When YCl3 (yttrium chloride) (space group #59) is calculated with HSE, the calculated lowest direct band-gap energy E_dir is 5.341 eV.